| Crystal | Space group | Case | experiment | Method | Result |
|---|---|---|---|---|---|
| hexagonal BaLa2Be3Si3 | P-6m2 | - | - | r2SCAN+rVV10 | calculated energy band gap 0.00 eV |
| spinel dicobalt titanate | Fd-3m | - | density 5.1 g/cm³ (cubic, 298 K) | HSE06 | calculated E_g (direct) 3.36 eV; mass density 5.10 g/cm³ |
| Li3CoNiGa3 | R3m | - | - | r2SCAN | net magnetic moment μ 0.00 Bohr magnetons per atom |
| rhombohedral TaRe2B6 | R-3m | ISPIN = 1 | - | r2SCAN | compression modulus 329 GPa |